First-principles data

With r2SCAN+rVV10, we obtain for C₁₆H₁₈ in #15 a conduction-band effective mass of 2.30 m0.
With r2SCAN+rVV10, we obtain for C₁₃H₁₂Cl₂O₆Zn in #2 a conduction-band effective mass of 5.80 m0.
Calculations on C₇H₃BrFNO₃ in #4 with r2SCAN+rVV10 yield a conduction-band effective mass of 6.90 m0.
Calculations on C₁₄H₁₄Cu₂I₂N₄ in #15 with r2SCAN+rVV10 yield a conduction-band effective mass of 6.50 m0.
With r2SCAN, we obtain for Ca₂NF in #141 a conduction-band effective mass of 0.40 m0.
With r2SCAN, we obtain for CdMnPa₂O₈ in #5 a conduction-band effective mass of 6.50 m0.
Calculations on Li2CrTiO4 in Pnma with r2SCAN+U yield a conduction-band effective mass of 2.00 m0.
Calculations on KTeO2F in P21/c with r2SCAN yield a conduction-band effective mass of 5.20 m0.
Calculations on ThP₂S₆ in #84 with r2SCAN+rVV10 yield a conduction-band effective mass of 2.40 m0.
With r2SCAN+U, we obtain for Ba2TiTaO6 in Immm a conduction-band effective mass of 0.66 m0.
With r2SCAN+U, we obtain for Na₃Ni(AsO₄)(CO₃) in #11 a conduction-band effective mass of 2.80 m0.
Calculations on CsTlAgBr₆ in #5 with r2SCAN+rVV10 yield a conduction-band effective mass of 15.00 m0.
With r2SCAN, we obtain for K2NiF4-type Ca2GeO4 in I4/mmm a conduction-band effective mass of 0.46 m0.
Calculations on C₁₃H₁₆BF₂NO₃ in #1 with r2SCAN+rVV10 yield a conduction-band effective mass of 7.20 m0.
Calculations on RhSbSe₃ in #62 with r2SCAN yield a conduction-band effective mass of 0.64 m0.
With r2SCAN, we obtain for RbK₃P₂O₇ in #20 a conduction-band effective mass of 0.58 m0.
With r2SCAN+rVV10, we obtain for BaLaAlS4 in P21/m a conduction-band effective mass of 0.72 m0.
Calculations on K3RhCl6 in P21/c with r2SCAN+rVV10 yield a conduction-band effective mass of 2.50 m0.
With r2SCAN+rVV10, we obtain for Cs₃GaP₂ in #14 a conduction-band effective mass of 0.40 m0.
With r2SCAN, we obtain for LiTlZnSe2 in C2/m a conduction-band effective mass of 0.33 m0.
Calculations on Sr₇W₄O₁₉ in #12 with r2SCAN yield a conduction-band effective mass of 1.50 m0.
Calculations on Fr2ScBr5 in P4/mmm with r2SCAN+rVV10 yield a conduction-band effective mass of 3.30 m0.
With r2SCAN+rVV10, we obtain for PdTeCl₂ in #2 a conduction-band effective mass of 0.70 m0.
Calculations on Ca₂AuO₂Cl in #166 with r2SCAN yield a conduction-band effective mass of 0.65 m0.
With r2SCAN, we obtain for TbScS₃ in #62 a conduction-band effective mass of 1.30 m0.
With r2SCAN+rVV10, we obtain for RbBr₆Cl in #1 a conduction-band effective mass of 13.00 m0.
Calculations on CeScBr₆ in #162 with r2SCAN+rVV10 yield a conduction-band effective mass of 13.00 m0.
With r2SCAN, we obtain for KOs(PO₄)₂ in #148 a conduction-band effective mass of 5.20 m0.
Calculations on N₂O in #62 with r2SCAN+rVV10 yield a conduction-band effective mass of 2.10 m0.
With r2SCAN, we obtain for Cu₂ZnTeO₆ in #15 a conduction-band effective mass of 6.10 m0.
With r2SCAN, we obtain for CuCrSnSe₄ in #74 a conduction-band effective mass of 0.53 m0.
Calculations on LiVPO4 in Cmcm with r2SCAN+U yield a conduction-band effective mass of 1.40 m0.